First-principles data

With PET-MAD-S 1.6 (machine-learned potential), we obtain for a neutral missing Pt atom (site 1 of 4) in Pt₂Cu in P3m1 (36-atom host supercell, Pt-rich regime) a defect formation energy of 1.55 eV. Calculations on a Mg substitutional on Au (site 2 of 2) in CsAuF₄ in C2/m (substitution level 1/4) with WC (remark: doubtful: the moment doesn't fit the electron count, so bands are partly filled on this k-mesh) yield a net spin moment of the cell of 0.779 μB and a largest spin moment on one atom of 0.164 μB. Calculations on Y substituting for Sr in SrAuSbSe3 in P21/m (1 in 4) with r2SCAN meta-GGA yield a density of states within about 0.4 eV of the Fermi level of 0.145 states/eV per atom. Calculations on Rh₂PtIn in P4/mmm with rMS-RPBEl yield a density of states within about 0.4 eV of the Fermi level of 0.834 states/eV per atom. Calculations on Cs₃RbCd₂Pb₂ in Pm with GW (G0W0 from r2SCAN) yield a calculated band gap of 0.82 eV. With MS-PBEl, we obtain for VCo₃ in Pm3̄m a density of states within about 0.4 eV of the Fermi level of 0.678 states/eV per atom. Calculations on Si substituting for Bi (9-fold site) in Ba10Bi4O3 in I4/mmm (1 in 8) with r2SCAN meta-GGA yield a substitution energy of 1.53 eV. Calculations on a B substitutional on N (site 2 of 2) in Ti₄AlN₃ in P6₃/mmc (16.7% B-doped) with r2SCAN meta-GGA yield a lattice constant a of 3.009 Å, a lattice constant c of 23.60 Å, a mean distance from the doped site to its 6 nearest neighbours of 2.172 Å and a change in volume per atom of 2.769 %. Calculations on Cr3Pt5 in Cmmm with HSE06 hybrid DFT yield an energy of formation of -0.36 eV per atom. Calculations on VRuGa (1 1 0) in I4mm (t_film = 10.6 Å) with r2SCAN meta-GGA yield a mean distance to the nearest neighbour of 2.484 Å, a distance between the film's outermost nuclei of 9.150 Å and a shortest distance between two atoms of 2.389 Å. With DFT (PBEsol), we obtain for Ni₇In₃ (0 1 0) in C2/m (t_film = 7.6 Å) a work function of 4.56 eV. Calculations on Hf₃ZrS₅Te₃ in P3m1 with r2SCAN-L yield a density of states within about 0.4 eV of the Fermi level of 0.210 states/eV per atom.